Simulation summary

Calculations on CCdMnTi2 (space group I4/mmm) (on the lattice of Sc2MnCdC) with PBEsol+DMFT yield a theoretical band gap Eg of 0.00 eV. Calculations on C5H6N2Se4 (space group P-1) (at 6 GPa) with rVV10 yield a cell volume per atom of 11.0 Å³ per atom. Calculations on Co2MoNiSi5 (space group Cm) (-0.5% uniaxial strain along [001]) with DFT (PBEsol) yield a theoretical band gap Eg of 0.00 eV. With rVV10, we obtain for C12H10Br2CdN2O4 (space group P-1) (remark: doubtful) a harmonic mean of the directional hole effective masses of 1.324 mₑ. Calculations on VMn2Ge (space group P4/mmm) with DFT (LDA) yield a net magnetic moment μ of 0.20 μB per atom. Calculations on Cu2Pd2Sn (space group C2/m) (+3% biaxial strain in the (001) plane) with LAK yield a theoretical band gap Eg of 0.00 eV. Calculations on BeCu2PbSe4 (space group Aem2) with DFT (r2SCAN) yield a cell volume per atom of 22.4 Å³ per atom. Calculations on MnFe3PtNi3 (space group Imm2) (+1% biaxial strain in the (001) plane) with vdW-DF2 yield an electronic density of states near the Fermi level (within about 0.2 eV) of 1.086 states/eV per atom, a spin polarization near the Fermi level of -26.99 % and a maximum local spin moment of 3.051 μ_B. With rVV10, we obtain for C18H18Cl2N2O2 (space group P-1) (-3% biaxial strain in the (010) plane) a strain-induced change in total energy of 1.188 meV atom⁻¹ and a mean in-plane normal stress in the tension-positive convention of -0.674 GPa. Calculations on IrNbSi (space group P-62m) (on the lattice of MoIrSi) with DFT (r2SCAN) yield a theoretical band gap Eg of 0.00 eV. Calculations on AgInAl2Te4 (space group I-4) with AM05 yield a cell volume per atom of 30.7 Å³ per atom. With PBEsol+SOC, we obtain for CoGaPtU2 (space group Pmc2_1) an electronic density of states near the Fermi level (within about 0.2 eV) of 1.706 states/eV per atom, a maximum local spin moment of 0.265 μ_B and a largest single-atom μ_orb (magnitude) of 0.224 μ_B. Calculations on Al2Se4Te (space group C2/m) (on the lattice of Ga2TeSe4) with HSE06+D3 yield a theoretical band gap Eg of 2.13 eV. With mBEEF, we obtain for ordered Zr0.5Ti0.5N (space group Cm) (remark: doubtful: it includes the strain energy of another functional's geometry) an energy relative to the C2 ordering of -7.045 meV atom⁻¹. Calculations on AlGaN4Sc2 (space group Pm) with B1WC yield a theoretical band gap Eg of 3.76 eV. Calculations on ordered Mg0.25Hg0.75S (space group R3m) (+1.5% biaxial strain in the (11-20) plane) with DFT (r2SCAN) yield a lattice parameter along the a axis of 4.184 Å, a unit cell dimension c of 41.14 Å, a crystal density of 6.118 g/cm^3, an average nearest-neighbor distance ⟨dNN⟩ of 2.533 Å, a min. S–1NN distance of 2.465 Å and a longest S bond length in the first coordination shell of 2.586 Å.